Computed values

According to transition-state theory on HSE06-D3(BJ)//r²SCAN+rVV10 (no better than guessing on published processes), the initial uptake of B2H6 with no inhibitor on Si0.5Ge0.5(100)-(2×1), with one H on each dimer atom versus amorphous SiO2 with 4.1 OH per nm² (precursor at 10 Pa) (remark: r2SCAN+rVV10 missed its lab check on sticking probabilities; first steps on ideal surfaces, not a film's selectivity; one patch of a glass that a learned potential made; the slab has a lower form; this approach missed its lab check on selectivity; uptake on H-terminated SiGe may be too low) has an uptake-rate ratio, H-terminated SiGe over SiO2, as log10, at 400 °C of -2.1, an uptake-rate ratio, H-terminated SiGe over SiO2, as log10, at 500 °C of -1.6 and an uptake-rate ratio, H-terminated SiGe over SiO2, as log10, at 600 °C of -1.3.